Simulation summary

fcc Ir Σ5(210)[001] symmetric tilt grain boundary with substitutional Th, one thorium atom for every 0.17 nm² of grain boundary, elongated normal to it at 0 K with transverse dimensions constrained, 30-site bicrystal of least width 3.9 Å, boundaries separated by 13 Å, strain based on the clean bicrystal's length, positive values tensile / RPBE / σn at ε = 21% 19.9 GPa
fcc Cu Σ5(210)[001] symmetric tilt grain boundary with substitutional Cl, one chlorine atom for every 0.14 nm² of grain boundary, elongated normal to it at 0 K with transverse dimensions constrained, 30-site bicrystal of least width 3.6 Å, boundaries separated by 12 Å, strain based on the clean bicrystal's length, positive values tensile / DFT-PBEsol (remark: not fully relaxed) / σn at ε = 34.5% 8.6 GPa / σn at ε = 36% 10.2 GPa